First-principles data

monoclinic LaPtGe$_{3}$ (P2/m), (100)-oriented surface, 17.0 Å thick film | PBEsol | density of states within about 0.2 eV of the Fermi energy 0.408 states/eV per atom
orthorhombic Pd$_{2}$Sn (Pnma), $\mathrm{Mg_{Sn}}$ center, 1 of 8 replaced | PBEsol | density of states within about 0.4 eV of the Fermi energy 0.326 states/eV per atom
SrNi$_{4}$P$_{2}$, (001) thin film, approximately 9 Å thick, indexed in the ordered unit cell, with Ba on the outermost Sr sites | HSE06 | calculated electronic band gap 0.00 eV
cubic CrMn$_{2}$Ni (Fm-3m), $\mathrm{Sn_{Cr}}$ center, 1 of 8 replaced | PBEsol (remark: doubtful) | a-axis lattice constant 5.699 Å | average of the 8 shortest interatomic distances from the doping site 2.565 Å | lattice volume change on a per-atom basis 2.971 %
monoclinic Mg$_{12}$S$_{10}$TeSe (C2) | PET-OMAD-S (machine-learned potential) | volume 23.6 A^3/atom
hexagonal Pd$_{6}$InSb (P-6m2) | BEEF-vdW | density of states within about 0.4 eV of the Fermi energy 0.451 states/eV per atom
CaMgP2Se6 (R3), sheet, 2 layers | r2SCAN+D3(BJ) | conduction-band effective mass 0.47 mₑ
triclinic PtNiS$_{4}$ (P-1) | r2SCAN+rVV10 | density of states within about 0.4 eV of the Fermi energy 0.289 states/eV per atom